Within LAK on r2SCAN geometries, a Ga atom (bonded to 4 O; to 5 O without the defect; 3.77 Å from the defect) at an O vacancy (charge 0; the missing O was bonded to 3 Ga; nearest metals Ga at 1.5 Å, Ga at 1.8 Å, Ga at 2.4 Å, Zn at 3.2 Å and Ga at 3.5 Å) in amorphous GaZnO_x (Ga/Zn = 5/1) (remark: such values missed their lab check; a learned potential made the glass) is found to have a quadrupole coupling C_Q of ⁷¹Ga of 23.3 MHz. A Ga atom (bonded to 5 O; to 4 O without the defect; 3.92 Å from the defect) at an O vacancy (charge +2; the missing O was bonded to 1 In and 2 Ga; nearest metals In at 1.9 Å, Ga at 2.0 Å, Ga at 2.6 Å, Ga at 2.7 Å and In at 3.3 Å) in amorphous InGaO_x (In/Ga = 1/5) was studied in DFT (r2SCAN) (remark: such values missed their lab check; a learned potential made the glass; includes a lasting rearrangement of the glass), where its quadrupole coupling C_Q of ⁷¹Ga equals -27.2 MHz and its field-gradient asymmetry η equals 0.68.